Simulation summary

Within PBEsol, ordered Al0.25Sc0.25In0.5N (#10) is found to have a transverse speed of sound in a polycrystal of 4.216 km/s and an elastic Debye temperature of 623.1 K. Within PBEsol, In2S3SeZn (#8) is found to have a transverse speed of sound in a polycrystal of 2.090 km/s and an elastic Debye temperature of 238.9 K. Within MACE-MPA-0 (machine-learned potential), BeCdSeTe3Zn2 (#6) is found to have a transverse speed of sound in a polycrystal of 1.999 km/s and an elastic Debye temperature of 219.3 K. GaAlNP (P2221) was studied in PBEsol, where its transverse speed of sound in a polycrystal equals 4.018 km/s and its elastic Debye temperature equals 539.4 K. Within CAM-B3LYP, C3InLuN6 (#161) is found to have a transverse speed of sound in a polycrystal of 2.701 km/s and an elastic Debye temperature of 367.7 K. ordered RbLi2P0.5Sb0.5 (#25) was studied in optPBE-vdW, where its transverse speed of sound in a polycrystal equals 2.066 km/s and its elastic Debye temperature equals 228.6 K. Mn3Nb2Ti (#123) was studied in PBEsol, where its transverse speed of sound in a polycrystal equals 3.276 km/s and its elastic Debye temperature equals 459.1 K. MgO7Sb2Zn (#5) was studied in PBEsol, where its transverse speed of sound in a polycrystal equals 2.313 km/s and its elastic Debye temperature equals 321.7 K. Within PBEsol, Cd3SSeTe (#8) is found to have a transverse speed of sound in a polycrystal of 1.675 km/s and an elastic Debye temperature of 183.2 K. NaSbO2 (sodium metaantimonite) (#15) was studied in PBEsol, where its transverse speed of sound in a polycrystal equals 2.193 km/s and its elastic Debye temperature equals 293.5 K. Cd2SSeTeZn (#5) was studied in MACE-MPA-0 (machine-learned potential), where its transverse speed of sound in a polycrystal equals 1.779 km/s and its elastic Debye temperature equals 194.4 K. Within SevenNet-0+D3(BJ) (machine-learned potential), ordered GaTa0.5Nb0.5O4 (#8) is found to have a transverse speed of sound in a polycrystal of 3.122 km/s and an elastic Debye temperature of 447.3 K. Within PBEsol, AlO8ScTa2 (#65) is found to have a transverse speed of sound in a polycrystal of 3.910 km/s and an elastic Debye temperature of 582.2 K. Within r²SCAN, HLiO3Sc2 (#71) is found to have a transverse speed of sound in a polycrystal of 5.275 km/s and an elastic Debye temperature of 846.8 K. Within PBEsol, Ga5NP4 (I-4) is found to have a transverse speed of sound in a polycrystal of 3.618 km/s and an elastic Debye temperature of 456.4 K. Within Hartree-Fock+SOC, BeCd3Se2Te2 (#35) is found to have a transverse speed of sound in a polycrystal of 2.071 km/s and an elastic Debye temperature of 219.4 K.